MgTe4Ti2 (No. 12) was studied in r2SCAN, with independent particles, where its film's extinction coefficient k at 248 nm equals 1.74 and its film's refractive index n at 248 nm equals 2.08. Within r2SCAN+rVV10, Cu2MgSnTe4 (No. 82) is found to have a volume of 29 Å³ per atom.